Computed values

When a hydrogen substitutional on oxygen (HO) in wurtzite beryllium oxide [P6₃mc] (net charge -1, off-centre H in the optimised geometry, akin to an interstitial with an adjacent vacancy) is calculated with PBEsol, the interatomic distance from H to each of its 2 nearest Be among the neighbours of H and of its original site is 1.38 Å, the k_stretch(H–Be) for the 2 nearest Be neighbouring H or its starting site is 7.3 eV/Å², the d(H–Be) for the 3rd closest Be neighboring H or its starting site is 1.59 Å, the H–Be bond-stretching force constant (3rd closest Be atom among the neighbours of H and of its original site) is 0.2 eV/Å², the interatomic distance from H to each of its 2 nearest O among the neighbours of H and of its original site is 2.01 Å and the k_stretch(H–O) for the 2 nearest O neighbouring H or its starting site is 4.2 eV/Å².